cobalt sulfarsenide (Pmn21), [010]–[001] shear strain: +3.6% by LDA → lowest q = 0 optical phonon frequency ν_opt (minus sign if imaginary) 161.5 1/cm